First-principles data

monoclinic C3H10NO3P [P21, no. 4] was studied in r2SCAN+rVV10, where its nearest neighbours (H–O) equals 1.00 Å, its nearest neighbours (H–N) equals 1.03 Å, its nearest neighbours (C–H) equals 1.09 Å and its nearest neighbours (P–O) equals 1.50 Å.

Within r2SCAN, orthorhombic KAgO2 [Pmmm, no. 47] is found to have a nearest neighbours (Ag–O) of 2.01 Å and a nearest neighbours (K–O) of 2.82 Å.

Within r2SCAN, tetragonal Au5ZnSb [P4/mmm, no. 123] is found to have a nearest neighbours (Au–Au) of 2.85 Å, a nearest neighbours (Au–Zn) of 2.85 Å and a nearest neighbours (Au–Sb) of 2.91 Å.

orthorhombic Mn3Pd3Pt2 [Cmmm, no. 65] was studied in r2SCAN, where its nearest neighbours (Mn–Pd) equals 2.66 Å and its nearest neighbours (Mn–Pt) equals 2.74 Å.

Within r2SCAN+rVV10, C11H14N2OS [P-1] is found to have a nearest neighbours (H–N) of 1.02 Å, a nearest neighbours (C–H) of 1.08 Å, a nearest neighbours (C–O) of 1.23 Å, a nearest neighbours (C–N) of 1.33 Å, a nearest neighbours (C–C) of 1.39 Å and a nearest neighbours (C–S) of 1.68 Å.

monoclinic C4H16I4N2O2Pb [P21/c, no. 14] was studied in r2SCAN+rVV10, where its nearest neighbours (H–O) equals 0.97 Å, its nearest neighbours (N–H) equals 1.03 Å, its nearest neighbours (H–C) equals 1.09 Å, its nearest neighbours (H–I) equals 2.65 Å and its nearest neighbours (Pb–I) equals 3.19 Å.

triclinic C11H8Fe2O8S3 [P-1, no. 2] was studied in r2SCAN+rVV10, where its nearest neighbours (H–C) equals 1.09 Å, its nearest neighbours (C–O) equals 1.14 Å, its nearest neighbours (C–S) equals 1.67 Å and its nearest neighbours (Fe–C) equals 1.75 Å.

tetragonal TiV2AuN [P4/mmm, no. 123] was studied in r2SCAN, where its nearest neighbours (V–N) equals 2.00 Å, its nearest neighbours (Ti–N) equals 2.06 Å and its nearest neighbours (Ti–Au) equals 2.83 Å.

Within r2SCAN, CaPd2Ga2 [I4/mmm] is found to have a nearest neighbours (Pd–Ga) of 2.51 Å and a nearest neighbours (Ca–Ga) of 3.23 Å.

Within r2SCAN, Mn3FeTe6 [R3] is found to have a nearest neighbours (Fe–Te) of 2.75 Å and a nearest neighbours (Mn–Te) of 2.76 Å.

Within r2SCAN+rVV10, rhombohedral BaBi2As2 [R-3m, no. 166] is found to have a nearest neighbours (Bi–As) of 2.90 Å and a nearest neighbours (Ba–As) of 3.35 Å.

Within r2SCAN, monoclinic Mn5Ge3 [C2/c, no. 15] is found to have a nearest neighbours (Mn–Ge) of 2.47 Å.

Within r2SCAN, cubic ordered Hf0.75Ti0.25N [Pm-3m, no. 221] is found to have a nearest neighbours (Hf–N) of 2.23 Å and a nearest neighbours (Ti–N) of 2.23 Å.

Within r2SCAN+rVV10, monoclinic La6TeSe2S3 [C2/m, no. 12] is found to have a nearest neighbours (La–S) of 2.87 Å, a nearest neighbours (La–Se) of 3.08 Å and a nearest neighbours (La–Te) of 3.18 Å.

monoclinic BiRhO3 [C2/m, no. 12] was studied in r2SCAN, where its nearest neighbours (Rh–O) equals 2.00 Å and its nearest neighbours (Bi–O) equals 2.09 Å.

tetragonal Y2Pt5Cu2Ga [P4/mbm, no. 127] was studied in r2SCAN, where its nearest neighbours (Pt–Cu) equals 2.50 Å, its nearest neighbours (Y–Cu) equals 2.66 Å and its nearest neighbours (Pt–Ga) equals 2.76 Å.

rhombohedral MgAu4Zn2In [R-3m, no. 166] was studied in r2SCAN, where its nearest neighbours (Au–Zn) equals 2.74 Å, its nearest neighbours (Mg–Au) equals 2.75 Å and its nearest neighbours (Au–In) equals 2.84 Å.

monoclinic KCaGeBr5 [C2/c, no. 15] was studied in r2SCAN+rVV10, where its nearest neighbours (Ge–Br) equals 2.55 Å, its nearest neighbours (Ca–Br) equals 2.85 Å and its nearest neighbours (K–Br) equals 3.26 Å.

monoclinic Li2BiNpTe4 [P2/m, no. 10] was studied in r2SCAN+rVV10, where its nearest neighbours (Li–Te) equals 3.03 Å, its nearest neighbours (Bi–Te) equals 3.14 Å and its nearest neighbours (Np–Te) equals 3.15 Å.

Within r2SCAN, tetragonal Ru4Rh4Pt [I4/mmm, no. 139] is found to have a nearest neighbours (Ru–Ru) of 2.56 Å, a nearest neighbours (Rh–Rh) of 2.64 Å and a nearest neighbours (Rh–Pt) of 2.72 Å.

Within r2SCAN, tetragonal Co2NiGe [I4/mmm, no. 139] is found to have a nearest neighbours (Co–Co) of 2.49 Å and a nearest neighbours (Ni–Ge) of 2.49 Å.

MgGa5 [P-62m] was studied in r2SCAN, where its nearest neighbours (Ga–Ga) equals 2.92 Å and its nearest neighbours (Mg–Ga) equals 2.95 Å.

rhombohedral LiV3I8 [R-3m, no. 166] was studied in r2SCAN+U+rVV10, where its nearest neighbours (V–I) equals 2.82 Å and its nearest neighbours (Li–I) equals 2.90 Å.

orthorhombic TiTa5Ru6 [Immm, no. 71] was studied in r2SCAN, where its nearest neighbours (Ti–Ru) equals 2.62 Å and its nearest neighbours (Ta–Ru) equals 2.67 Å.

Within r2SCAN+rVV10, orthorhombic RbBa2PuBr8 [Pmmm, no. 47] is found to have a nearest neighbours (Pu–Br) of 2.96 Å, a nearest neighbours (Ba–Br) of 3.18 Å and a nearest neighbours (Rb–Br) of 3.33 Å.

rhombohedral Ga2PbAt6 [R3, no. 146] was studied in r2SCAN+rVV10, where its nearest neighbours (Ga–Ga) equals 2.40 Å, its nearest neighbours (Ga–At) equals 2.71 Å and its nearest neighbours (Pb–At) equals 3.33 Å.

tetragonal Y2AuO4 [I4/mmm, no. 139] was studied in r2SCAN, where its nearest neighbours (Au–O) equals 2.03 Å and its nearest neighbours (Y–O) equals 2.29 Å.

AuSnTe [Pmn21] was studied in r2SCAN+rVV10, where its nearest neighbours (Au–Sn) equals 2.74 Å and its nearest neighbours (Au–Te) equals 2.82 Å.

AcMgPtZn2 [Imm2] was studied in r2SCAN, where its nearest neighbours (Pt–Zn) equals 2.64 Å, its nearest neighbours (Zn–Zn) equals 2.68 Å, its nearest neighbours (Mg–Pt) equals 2.69 Å and its nearest neighbours (Ac–Pt) equals 3.22 Å.

Ag3Al7 [P-1] was studied in r2SCAN, where its nearest neighbours (Al–Al) equals 2.76 Å and its nearest neighbours (Ag–Al) equals 2.78 Å.

Within r2SCAN, cubic HfNb2Ir [F-43m, no. 216] is found to have a nearest neighbours (Hf–Ir) of 2.82 Å, a nearest neighbours (Hf–Nb) of 2.82 Å and a nearest neighbours (Nb–Nb) of 2.82 Å.

Within r2SCAN, rhombohedral Ti3Co4Cu [R-3m, no. 166] is found to have a nearest neighbours (Ti–Co) of 2.45 Å and a nearest neighbours (Co–Cu) of 2.56 Å.